{"compound": "monoclinic LuPtF7", "space_group": "P2_1/c", "method": "r2SCAN", "V/N [Å³ per atom]": 13.5}
{"compound": "tetragonal Ti2Si", "space_group": "I4/mcm", "method": "PBEsol", "net spin moment [μB per atom]": 0.00}
{"compound": "monoclinic Cu2SiTe3", "space_group": "Cc", "method": "r2SCAN+rVV10", "bulk elastic modulus [GPa]": 62}
{"compound": "tetragonal Sr3Hg2", "space_group": "P4/mbm", "method": "r2SCAN, for the best-conducting or the mean polarisation", "lowest plasmon energy (best-conducting or mean polarization) [eV]": 3.99}
{"compound": "Ca3Ga11", "space_group": "Immm", "method": "r2SCAN+rVV10", "average interband ε2 from 800 to 2500 nm": 44.2, "spectrally averaged (700–1350 nm) volume-normalised absorption of a small nanosphere in water [μm² per μm³]": 4.2, "spectrally averaged (400–700 nm) volume-normalised absorption of a small nanosphere in water [μm² per μm³]": 10.0}
{"compound": "double perovskite Sr2NdBiO6", "method": "HSE06", "lattice thermal conductivity along the most conductive direction at 300 K from the Boltzmann transport equation with HSE06 [W/(m K)]": 2.55}
{"compound": "tetragonal Nb5Ge3", "space_group": "I4/mcm", "method": "r2SCAN", "elastic shear modulus [GPa]": 102, "Young's modulus [GPa]": 260}
{"compound": "cubic Cu3V4O12", "space_group": "Im-3", "method": "r2SCAN, for the best-conducting or the mean polarisation", "remark": "above a zero of ε1 at 0.88 eV that is too damped to count", "lowest plasmon energy (best-conducting or mean polarization) [eV]": 11.73}
{"compound": "tetragonal ThPd5Ag2", "space_group": "I4/mmm", "system": "(116) facet", "method": "r2SCAN+rVV10", "specific surface energy [J/m2]": 1.67}
{"compound": "cubic PtBiSb", "space_group": "P2_13", "method": "r2SCAN", "E_f [eV atom⁻¹]": -0.39}
{"compound": "β-FeSO4", "method": "r2SCAN+U", "remark": "without scattering by spins", "BTE-calculated LTC along the a axis at 300 K using r2SCAN+U [W/(m K)]": 2.89, "r2SCAN+U phonon thermal conductivity in the b direction at 300 K from the Boltzmann transport equation [W/(m K)]": 2.32, "κL along c at 300 K (r2SCAN+U, phonon BTE) [W/(m K)]": 2.32, "phonon thermal conductivity κph in the direction where it is highest, from the Boltzmann equation with r2SCAN+U at 300 K [W/(m K)]": 2.89, "average lattice thermal conductivity of the isotopically pure crystal at 300 K (BTE, r2SCAN+U) [W/(m K)]": 2.53}
{"compound": "orthorhombic perovskite BaTiO3", "system": "(111) facet", "method": "r2SCAN", "remark": "may be polar", "specific surface energy [J/m2]": 1.42}
{"compound": "orthorhombic Cs2ZrO3", "space_group": "Cmcm", "system": "gap: HSE06, wavelength: 589, thickness: 500", "method": "r2SCAN", "calculated Kane energy at the minimum direct band gap [eV]": 0.41}
{"compound": "monoclinic Cs2GeSe3", "space_group": "C2/m", "method": "r2SCAN+rVV10", "calculated band gap Eg [eV]": 2.03}
{"compound": "orthorhombic Ba2AlGe2", "space_group": "Ibam", "system": "(110) facet", "method": "r2SCAN", "specific surface energy [J/m2]": 0.47}
{"compound": "anti-NiAs-type RhB", "method": "r2SCAN", "ρ(300 K) for 8 nm × 8 nm wire (r2SCAN, SOC-corrected where applicable) [uOhm cm]": 17.6, "Drude relaxation time at 300 K [fs]": 28.33, "electrical resistivity due to phonon scattering at 77 K in the Ziman approximation, using r2SCAN with any correction for spin-orbit interaction [uOhm cm]": 0.86, "r2SCAN plasma frequency [eV]": 4.82, "(1/ρ)(dρ/dT) of the phonon-limited resistivity at 300 K in r2SCAN with any SOC correction [% per K]": 0.413, "r2SCAN electrical resistivity anisotropy ratio (max/min, including any SOC correction)": 1.51}